First-principles data

Au1 La2 Ni1 in Amm2, no. 38; r²SCAN; B_0: 63 GPa